DFT (r2SCAN) gives recoil-free γ-ray resonance absorption by antimony-121 in PdTiSb in F-43m a Sb isomer shift relative to InSb of 2.18 mm/s, an eQV_zz(Sb) of 0.33 mm/s, an electric field gradient (EFG) Vzz at antimony nuclei of -0.74 ×10²¹ V/m² and a ηQ(Sb) of 0.00.